At the LDA level, orthorhombic ordered Zr$_{0.75}$Ti$_{0.25}$O$_{2}$ (Pmm2, No. 25) (remark: doubtful: it includes the strain energy of another functional's geometry) shows a heat of formation of -3.65 eV/atom.
According to rev-vdW-DF2, rhombohedral ordered In$_{0.5}$Ga$_{0.5}$Se (R3m, No. 160) (+1.5% strain applied along the [1$\bar{1}$00] axis) (remark: without LO-TO splitting) has a highest optical phonon frequency at Γ of 254 cm^-1.